compound & symmetry & functional & remark & enthalpy of mixing ΔH_mix from the P4/nmm end members SrInP and BaInP [meV atom⁻¹] \\
\hline
BaSrIn₂P₂ & Imma & SCAN+rVV10 & doubtful: it includes the strain energy of another functional's geometry & 13.18 \\
BaSr₃In₄P₄ & I4mm & SCAN+rVV10 & doubtful: it includes the strain energy of another functional's geometry & 10.70 \\